Ge2N2O in Cm, monoclinic, P_{O}, 1-in-6 replacement
functional: GGA-PBEsol
computed widest gap near the Fermi level: 1.150 eV
computed gap between filled and empty levels: 0.781 eV

MnZnTe2 in P-4m2, tetragonal, Mn_{Zn}×, simulation box of 32 atoms
functional: GGA-PBEsol
net spin moment of the cell: 5 μB
largest spin moment on one atom: 3.986 μB

NiGa2S4 (nickel gallium sulfide), V_{Ni}× in a sheet, simulation box of 28 atoms
functional: r²SCAN
work function: 5.22 eV

ordered Ta0.5Nb0.5C in P-6m2, hexagonal, (11-20) slab, 7.4 Å thick
functional: WC
density of states within about 0.2 eV of the Fermi level: 0.544 states/eV per atom